Cd4SeS3 (Pmn21), holes
functional: HSE06 + SOC
Seebeck coefficient at 600 K (doping 1e+18 per cm³): 646 μV/K
Seebeck coefficient at 600 K (doping 1e+19 per cm³): 449 μV/K
Seebeck coefficient at 600 K (doping 1e+20 per cm³): 259 μV/K
Seebeck coefficient at 600 K (doping 1e+21 per cm³): 109 μV/K

monoclinic Li2Fe(SO4)2, at 300 K
functional: r²SCAN+U
frequency below which heat is carried in 100 nm grains (50%): 68 cm-1
frequency below which heat is carried in 100 nm grains (90%): 175 cm-1